B2GP-PLYP-D3(BJ)//ωB97X-D3(BJ) gives gaseous Ni(CO)2(thf) (name: dicarbonyl(tetrahydrofuran)nickel) (remark: not checked against measurements; the double hybrid and the other functionals disagree) a VIE of 8.61 eV and an adiabatic ionization energy (AIE) of 8.06 eV.